Compound	Space group	Case	Functional	Remark	Result	experimental value
monoclinic BiInTeS2	P2_1/m	vacancy on the bismuth sublattice, under the most favorable growth conditions for the defect	r2SCAN+rVV10 with HSE06 band edges	further charges may be stable	defect formation energy at mid-gap 1.15 eV	-
hexagonal WS2 (tungsten disulfide)	P6_3/mmc	-	HSE06	-	computed single-layer band gap 2.31 eV	-
schafarzikite-type zinc antimonite	-	antimony-site tin	HSE06	-	(+1/0) CTL above the VBM 0.96 eV; (+1/0) CTL below the CBM 2.67 eV; (0/-1) CTL above the VBM 1.32 eV; (0/-1) CTL below the CBM 2.31 eV	-
GaxMo1−xP (x = 0.875)	F-43m	random substitutional alloy	r²SCAN	-	V/N 20.4 Å3/atom	-
β-TiFeH(100) slab	Pmma	terminated by half a layer of H, with TiFe beneath	r²SCAN	-	surface energy per unit area 2.12 J/m²	-
orthorhombic KSmF4(001) slab	Pnma	K-terminated, with F beneath	r²SCAN	-	filled surface-state level above Ev 0.25 eV; mean of the two principal surface stresses (tension positive) 0.1 N/m	-
wolframite-type ScTaO4	P2/c	interstitial Sc	HSE06	-	(+3/+2) CTL above the VBM 4.37 eV; (+3/+2) CTL below the CBM 1.45 eV; (+2/+1) CTL above the VBM 4.59 eV; (+2/+1) CTL below the CBM 1.23 eV; (+1/0) CTL above the VBM 4.76 eV; (+1/0) CTL below the CBM 1.07 eV	-
rhombohedral Ba2CaSi2O6(0001) slab	R-3m	Si-terminated, with Ba beneath, from the bulk band edges	HSE06	-	conduction band minimum below the vacuum level 1.26 eV	-
rhombohedral TiTa3O6(10-11) slab	R-3	O-terminated, with O and Ta beneath, from the bulk band edges	r2SCAN+U	-	conduction band minimum below the vacuum level 3.72 eV	-
trigonal Ta2CTe2	P-3m1	-	r2SCAN+rVV10	-	single-layer thickness (outermost atoms, center to center) 6.20 Å; relaxation strain of the exfoliated layer 0.0 %; bulk interlayer spacing 9.74 Å; closest interlayer contact distance 4.05 Å	-
cubic Mn2Co21B6(111) slab	Fm-3m	terminated by 7 Co, with Co beneath and, on the other side, Co-terminated, with Mn beneath	r²SCAN	-	mean surface excess energy per unit area 2.41 J/m²; azimuthally averaged mean surface stress (tensile > 0) 2.2 N/m	-
Ba2GaNbO6	Fm-3m	Si on Ga's site	r2SCAN with HSE06 band edges	further charges may be stable	0–0 transition energy for hole capture starting from charge state 0 4.06 eV; structural relaxation energy after a defect of charge 0 captures a hole 0.84 eV; avg. phonon energy (h⁺ capture at q = 0) 78 meV; Huang–Rhys factor (lower bound) for hole capture in the 0 charge state 10.8; ΔEb (classical, nonradiative hole capture, q = 0) 3.08 eV; PL peak position for radiative hole capture by the 0 charge state 3.22 eV	-
hexagonal La3AlTiS7(10-10) slab	P6_3	S-terminated, with S and La beneath	r²SCAN	-	vertical relaxation of surface sulfur (negative towards the centre of the slab) -0.26 Å	-
tetragonal Sc2WO6	P4_2/mnm	scandium-site manganese	r2SCAN with HSE06 band edges	further charges may be stable	no. of unpaired electrons for defect charge +3 1; no. of unpaired electrons for defect charge +2 2; no. of unpaired electrons for defect charge +1 3; no. of unpaired electrons for defect charge 0 4; no. of unpaired electrons for defect charge -1 5	-
zincblende indium phosphide	-	interstitial carbon (C_{i}) diffusion, q=+2	CCSD(T) embedded in RPA+	-	3D migration barrier 1.37 eV	-
orthorhombic CaSc2O4 (calcium scandate)	Pnma	(001) surface plane, O-terminated, with O and Ca beneath, from the bulk band edges	r²SCAN	-	IP 6.12 eV	-
orthorhombic Sr3AlSb3	Cmce	antimony-on-aluminum antisite	HSE06	-	(-1/-2) CTL above the VBM 1.00 eV; (-1/-2) CTL below the CBM 0.03 eV	-
trigonal SrMoAsO6(2-1-12) slab	P312	O-terminated, with O, O and SrMoAs beneath	r2SCAN+U	-	vertical relaxation of surface oxygen (negative towards the centre of the slab) -0.03 Å	-
Ag5VS4F2	Amm2	(010) surface, ending in Ag2F over S, from the bulk band edges	HSE06	-	IP 6.23 eV	-
CaAsO3	P-1	(001) surface, ending in O (out of AsO2) over AsO (out of AsO2) and As, from the bulk band edges	HSE06	-	conduction band minimum below the vacuum level 3.14 eV	-
CdxSn1−xSe (x = 0.875)	P6_3mc	random substitutional alloy	r2SCAN+rVV10	The cell didn't keep the structure that is given, since its atoms moved up to 0.9 Å from their sites, so its values are those of a distorted form	formation energy from the elements -0.64 eV/atom	-
rhombohedral Ba2Zr7O16(11-23) slab	R-3	terminated by 2 O, with 3 O beneath	r²SCAN	-	filled surface-state level above Ev 0.24 eV; mean of the two principal surface stresses (tension positive) 2.6 N/m	-
fibrous red phosphorus (P)	-	substitutional silicon impurity, Wyckoff 2i, x = 0.08, y = 0.42, z = 0.07, growth conditions giving the defect its lowest formation energy	r2SCAN+rVV10 with HSE06 band edges	-	E_form at the VBM (q = +1) 0.43 eV; E_form at the VBM (q = 0) 1.25 eV; E_form at the VBM (q = -1) 2.52 eV	-
monoclinic Cd2AsCl2	P2_1/c	-	r2SCAN+rVV10 with HSE06 band edges	-	p-type pinning energy E_pin(p) − E_VBM 0.16 eV	-
tetragonal Ho2CoIn8(101) slab	P4/mmm	terminated by half a layer of In, with In and Ho beneath	r²SCAN	-	mean of the two principal surface stresses (tension positive) 1.7 N/m	-
1T-zirconium disulfide	-	sulfur-site oxygen, under the most favorable growth conditions for the defect	r2SCAN+rVV10 with HSE06 band edges	-	defect formation energy at mid-gap 0.70 eV	-
orthorhombic Ba2HgS3(100) slab	Pnma	Ba-terminated, with S (out of HgS), Ba, S, Hg (out of HgS) and S beneath	r2SCAN+rVV10	-	filled surface-state level above Ev 0.13 eV; depth of empty surface states below the conduction band minimum 0.46 eV; mean of the two principal surface stresses (tension positive) -0.1 N/m	-
kesterite CZTSe	-	-	r²SCAN	-	energy above the hull (EAH) 6 meV per atom; cohesive energy 3.30 eV/atom; mass density 5.63 g cm⁻³; formation energy with SOC -0.472 eV/atom	density = 5.62 g/cm³ (tetragonal, experimental), formation enthalpy = -391.91 kJ/mol (298 K, calorimetry from elements)
SiAsTe3	R-3	(0001) surface, ending in 3 Te over Si, from the bulk band edges	HSE06	-	conduction band minimum below the vacuum level 3.92 eV	-
orthorhombic Ba3Sc(CO3)F7	Cmcm	vacancy on the fluorine sublattice, 16h site at (0.12, 0.24, 0.5)	HSE06	-	(+1/0) CTL above the VBM 5.90 eV; (+1/0) CTL below the CBM 1.25 eV; (0/-1) CTL above the VBM 6.61 eV; (0/-1) CTL below the CBM 0.54 eV	-
LaAlH6	R-3m	(01-12) surface, ending in H over 2 H	r²SCAN	-	filled surface-state level above Ev 0.65 eV; mean of the two principal surface stresses (tension positive) 0.8 N/m	-
Hf3O3N2	Cm	interstitial Hf, in the growth that favours it most	r2SCAN with HSE06 band edges	-	E_form at the VBM (q = +4) -7.89 eV; E_form at the VBM (q = +3) -5.21 eV; E_form at the VBM (q = +2) -2.33 eV; E_form at the VBM (q = +1) 0.77 eV; E_form at the VBM (q = 0) 4.07 eV; E_form at the VBM (q = -1) 7.96 eV	-